DFT results

formula  symmetry  system  method  remark  result
Ti2FeIr2PdAl2  P-4m2  under biaxial strain of +1% in the (001) plane  AM05  -  electronic DOS in a window of about ±0.2 eV centered on the Fermi energy 0.539 states/eV per atom; spin polarisation of the electronic states near the Fermi level 40.26 %; highest spin moment of any atom 0.750 Bohr magnetons
TaW2Mo  Immm  -  TM  -  electronic DOS in a window of about ±0.2 eV centered on the Fermi energy 0.386 states/eV per atom; mean magnitude of the group velocity on the Fermi surface 7.622 10⁵ m/s
Hf2TiSe3Te3  P3m1  under 1 GPa pressure  r²SCAN  -  electronic DOS in a window of about ±0.2 eV centered on the Fermi energy 0.226 states/eV per atom
W5Mo3  Pm  -  r²SCAN  -  electronic DOS in a window of about ±0.2 eV centered on the Fermi energy 0.405 states/eV per atom
LaRh2Si2N  I4/mmm  -  r²SCAN  -  electronic DOS in a window of about ±0.2 eV centered on the Fermi energy 0.335 states/eV per atom; direction-averaged Drude plasma frequency 4.170 eV; intraband plasma energy for polarisation parallel to the basal plane 4.032 eV; bare c-axis plasma frequency ωp,c 4.435 eV; product of resistivity and electron mean free path, averaged over directions 16.65 10⁻¹⁶ Ω m²; ρλ perpendicular to the c-axis 16.60 10⁻¹⁶ Ω m²
VFeCoAl  F-43m  -  TASK  doubtful  electronic DOS in a window of about ±0.2 eV centered on the Fermi energy 0.588 states/eV per atom; mean magnitude of the group velocity on the Fermi surface 2.903 10⁵ m/s; spin polarisation of the electronic states near the Fermi level 6.12 %; highest spin moment of any atom 1.766 Bohr magnetons
LaIrZn  P-6m2  -  rev-vdW-DF2  -  electronic DOS in a window of about ±0.2 eV centered on the Fermi energy 0.493 states/eV per atom; mean magnitude of the group velocity on the Fermi surface 4.168 10⁵ m/s; G_VRH 14.76 GPa; Hill-averaged Young's modulus 42.13 GPa; elastic stiffness c11 139.2 GPa; elastic stiffness c12 130.8 GPa
Si3C  C2/m  (001) plane strained biaxially by +1.5%, remaining dimensions unchanged  r²SCAN  -  electronic DOS in a window of about ±0.2 eV centered on the Fermi energy 0.178 states/eV per atom
Ti2Ag4Ni2B  I4/mmm  -  HSE06  -  electronic DOS in a window of about ±0.2 eV centered on the Fermi energy 0.396 states/eV per atom; spin polarisation of the electronic states near the Fermi level 31.05 %; highest spin moment of any atom 1.588 Bohr magnetons
MnOsAl  P4/nmm  uniaxial strain ε = -1% along [100]  LDA (VWN)  -  electronic DOS in a window of about ±0.2 eV centered on the Fermi energy 0.897 states/eV per atom
SnPt2Se6  P-3m1  under biaxial strain of +0.5% in the (0001) plane  LDA  -  electronic DOS in a window of about ±0.2 eV centered on the Fermi energy 0.140 states/eV per atom
OsOBr2  Immm  on the lattice of OsOCl2  HISS+SOC  -  electronic DOS in a window of about ±0.2 eV centered on the Fermi energy 0.188 states/eV per atom; mean magnitude of the group velocity on the Fermi surface 9.492 10⁵ m/s